{"formula": "gas-phase dissociative ionization e⁻ + MnCp(OH) → MnCp + OH⁺ + 2 e⁻", "xc": "PBE0-D3(BJ)//ωB97X-D3(BJ)", "remark": "not checked against measurements", "0 K thermochemical threshold energy [eV]": 16.98}
{"formula": "amorphous In-Ga-Zn oxide (In:Ga:Zn = 3:1:2)", "case": "O atom (bonded to 2 In and 1 Zn; 3.21 Å from the defect) at an O vacancy holding one H (charge +1; as H on metal; the missing O was bonded to 3 In; nearest metals In at 2.0 Å, In at 2.0 Å, In at 2.2 Å, Ga at 3.5 Å and Zn at 3.7 Å)", "xc": "DFT-r2SCAN", "remark": "such values missed their lab check; a learned potential made the glass", "¹⁷O quadrupolar coupling constant C_Q [MHz]": 3.31, "asymmetry parameter of the nuclear quadrupole interaction": 0.54}
{"formula": "nickel", "sg": "Fm-3m", "case": "He trapped at a vacancy, ferromagnetic, vacancies in equilibrium, under 1 bar of He, if no compound forms", "xc": "PBEsol on rescaled RPBE geometries", "remark": "not checked against measurements", "log10 of the helium solubility (atoms per host atom) at 100 °C": -53.3, "log10 of the helium solubility (atoms per host atom) at 400 °C": -32.2, "log10 of the helium solubility (atoms per host atom) at 800 °C": -22.4}
{"formula": "reaction Ir(CH2CHCH2)(CO)3(g) → Ir(s) + 13/4 C(s) + 3/2 CO2(g) + 5/4 CH4(g)", "xc": "rev-vdW-DF2", "remark": "this method missed its lab check, putting depositions too far uphill", "ZPE-uncorrected reaction energy (electronic energies only) [eV]": -3.53, "thermodynamic driving force as ΔG of reaction at 200 °C, each gas at 1 bar [eV]": -4.22, "thermodynamic driving force as ΔG of reaction at 300 °C, each gas at 1 bar [eV]": -4.36, "thermodynamic driving force as ΔG of reaction at 400 °C, each gas at 1 bar [eV]": -4.49}